LAK on r2SCAN geometries gives an O atom (neighbours Ga at 1.89 Å (which has 5 O), Zn at 2.20 Å (4 O), In at 2.20 Å (6 O), In at 2.21 Å (5 O), Zn at 2.47 Å (4 O); 2.78 Å from the defect) at an O vacancy holding one H (charge +1; as H on metal; the missing O was bonded to 2 In and 2 Zn; nearest metals Zn at 1.7 Å, Zn at 2.0 Å, In at 2.1 Å, In at 3.0 Å and In at 3.5 Å) in a-InGaZnO4 cooled at a rate of 270 × 10¹² K/s (remark: such values missed their lab check; a learned potential made the glass) a ¹⁷O quadrupole coupling constant (C_Q) of -1.51 MHz and an asymmetry parameter of the nuclear quadrupole interaction of 0.53.